Computed values

With DFT (PBE), we obtain for ordered Ge₁.₅Sn₁.₅N₄ (P6̄) a cell volume per atom of 14.7 Å3/atom.
Calculations on CoNiAl₂ (P2₁) with PET-OMat-S (machine-learned potential) yield a cell volume per atom of 12.2 Å3/atom.
Calculations on ordered GaSe₀.₅S₀.₅ (C2/m) with SevenNet-l3i5+D3(BJ) (machine-learned potential) yield a cell volume per atom of 23.1 Å3/atom.
With rVV10, we obtain for Sn2Pb2Ge4SeS7 (Cm) a cell volume per atom of 24.6 Å3/atom.
Calculations on TiNbSi₄ (F222) with PET-OMAD-S (machine-learned potential) yield a cell volume per atom of 14.1 Å3/atom.
With DFT (PBEsol), we obtain for Na₂CuAgCo₄O₈ (P1̄) (remark: doubtful: it relaxed to a cell whose proportions differ from the given one's by over 8%) a cell volume per atom of 9.5 Å3/atom.
With PBE+D3(BJ), we obtain for B₄Sb₃P (P4̄3m) a cell volume per atom of 15.9 Å3/atom.
Calculations on PbSnSTe (Pmmn) with DFT (PBEsol) yield a cell volume per atom of 29.4 Å3/atom.
Calculations on ordered ZnSe₀.₅S₀.₅ (P4̄m2) with DFT-LDA yield a cell volume per atom of 20.2 Å3/atom.
With SevenNet-0 (machine-learned potential), we obtain for Si3GeO8 (C2/m) a cell volume per atom of 8.4 Å3/atom.
Calculations on In₆P₅As (R3) with GFN1-xTB (tight binding) yield a cell volume per atom of 26.9 Å3/atom.
Calculations on Si₃C₅ (P4̄3m) with MEAM (force field) yield a cell volume per atom of 8.5 Å3/atom.
Calculations on SnGeSi₂O₈ (P1) with rigid-ion Morse (force field) yield a cell volume per atom of 18.0 Å3/atom.
Calculations on dinickel germanide (P6₃/mmc) with DFT (PBE) yield a cell volume per atom of 11.9 Å3/atom.
Calculations on CdRh₂O₄ (Fd3̄m) with r2SCAN meta-GGA yield a cell volume per atom of 12.2 Å3/atom.
Calculations on ordered Sn₀.₅Si₂.₅C (Amm2) with GFN1-xTB (tight binding) yield a cell volume per atom of 16.5 Å3/atom.